* AlCo₂Ir(110) slab in P4/mmm, No. 123, thickness t = 5.5 Å: DFT-LDA net magnetic moment 0.36 μB per atom
* Li8IrO6 in R-3, Pb substituting for Li (4-fold site), 6.25% Pb: r²SCAN (remark: doubtful: the result may have an error that comes from the set-up or the analysis) mean distance from the doped site to its 4 nearest neighbours 2.438 Å
* chalcopyrite SnCdAs₂, Y_Cd defect, on 1 of 8 sublattice sites: PET-MAD-S 1.6 (machine-learned potential) substitution energy -1.47 eV
* NiCo₂Ir, thin (112̄0)-oriented layer, thickness: approx. 8 Å: GGA-PBEsol work function 4.73 eV
* MgPb2Sn2Se5 in Imm2: BLYP theoretical band gap 0.22 eV
* Al₃Zn₂NiY₃ in P6̄2m, No. 189: GGA-PBEsol (remark: without LO-TO splitting) highest zone-center phonon frequency 306 cm⁻¹
* Ag₂TeS₃(010) slab in Cc, No. 9, thickness t = 11.4 Å: r²SCAN electron affinity 3.54 eV
* Rh₃Ir₃Mo₂ in P6̄m2, No. 187, Cu_Ir defect, on 1 of 9 sublattice sites: r²SCAN substitution energy 1.05 eV